First-principles data

We ran BEEF-vdW on rescaled rev-vdW-DF2 geometries on Nb_Ni in NiAl(100) (Al-terminated, site depth 1.4 Å) (remark: the same calculation in rev-vdW-DF2 missed its lab check on pure metals; metastable, as a structure with a displaced host atom lies lower) and found that its E_segr from a like site at 4.3 Å depth to this site (negative if exothermic) is -0.98 eV.

We ran HSE06 on r2SCAN geometries (VASP) on O_Si at a triple Shockley stacking fault (3SSF) of type (5,3) on (0001) in silicon carbide (P63mc) (4H polytype, Zhdanov symbol read towards the Si-terminated face, charge state q = 0) (remark: not checked against measurements) and found that its stacking-fault segregation energy (site closest to the fault plane, bulk h-site reference, negative if favorable) is 0.000 eV and its E_seg (lowest-energy site near the SF vs. bulk h site, negative = bound) is -0.007 eV.